Calculated properties

HSE06 on r2SCAN geometries run on amorphous InGaZnO4, O atom (bonded to 3 In at 2.07 to 2.17 Å), defect-free, quenched sample 8 (remark: such values missed their lab check; a learned potential made the glass) finished: NQCC C_Q for ¹⁷O = 3.23 MHz